Calculated properties

Compound & Space group & System & Method & Remark & Substitution energy [eV] \\
\hline
Nb2Al3 & Fdd2 & Zn substituting for Al (10-fold site), 1 in 18 & AM05 & doubtful: it includes the strain energy of another functional's geometry & 0.11 \\
cubic ScHfRuCo & F-43m & rhodium incorporated on the cobalt sublattice (RhCo), 1 out of 8 & PBEsol & doubtful & -1.18 \\
monoclinic Ca$_3$Mg$_4$Ge$_4$ & C2/m & aluminum incorporated on the germanium sublattice (AlGe) (6-fold site), 1 out of 12 & PBEsol & - & 1.23 \\
tetragonal perovskite strontium hafnate & - & rubidium incorporated on the strontium sublattice (RbSr), 1 out of 8 & HSE06 & doubtful: it includes the strain energy of another functional's geometry & 5.70 \\
trigonal Zr$_2$TiSn$_2$Se$_{10}$ & P3m1 & antimony incorporated on the tin sublattice (SbSn) (site 1 of 2), 1 out of 6 & MS1 & doubtful: it includes the strain energy of another functional's geometry & 0.78 \\
triclinic Hf$_3$ZrS$_3$Se$_5$ & P1 & iodine incorporated on the selenium sublattice (ISe) (site 1 of 5), 1 out of 10 & LDA & doubtful: it includes the strain energy of another functional's geometry & -0.06 \\
tetragonal Mg$_4$Au$_5$Cu & P4/mmm & cadmium incorporated on the magnesium sublattice (CdMg) (8-fold site), 1 out of 16 & PET-OMAD-S (machine-learned potential) & - & 0.74 \\
hexagonal Pb$_7$F$_{12}$Br$_2$ & P-6 & tin incorporated on the lead sublattice (SnPb) (4-fold site), 1 out of 14 & r2SCAN & - & 0.53 \\
orthorhombic Sr$_4$Mg$_3$ & Cmmm & indium incorporated on the magnesium sublattice (InMg), 1 out of 12 & optB88-vdW & doubtful: it includes the strain energy of another functional's geometry & -0.72 \\
B2 NiMn & - & gold incorporated on the nickel sublattice (AuNi), 1 out of 16 & PBEsol & - & 0.62 \\
cubic Ti$_2$Ni & Fd-3m & silver incorporated on the titanium sublattice (AgTi) (6-fold site), 1 out of 16 & SevenNet-l3i5 (machine-learned potential) & - & 0.86 \\
ZrAuGe2 & P4/nmm & Al substituting for Ge (next to 4 Ge and 4 Zr), 1 in 16 & PBEsol & - & 0.07 \\
trigonal Ir$_3$Si$_2$ & P-3m1 & manganese incorporated on the iridium sublattice (MnIr) (11-fold site), 1 out of 18 & HSE06 & doubtful: it includes the strain energy of another functional's geometry & 1.45 \\
tetragonal Au$_2$In$_2$SnSb & P-4m2 & bismuth incorporated on the antimony sublattice (BiSb), 1 out of 4 & r2SCAN+SOC & - & 0.09 \\
trigonal HfSnSe$_4$ & P-3m1 & gallium incorporated on the hafnium sublattice (GaHf), 1 out of 4 & MACE-MPA-0+D3(BJ) (machine-learned potential) & - & 3.46 \\
rhombohedral YSc$_4$N$_5$ & R-3m & oxygen incorporated on the nitrogen sublattice (ON) (site 1 of 3), 1 out of 15 & MACE-MPA-0 (machine-learned potential) & - & -3.50 \\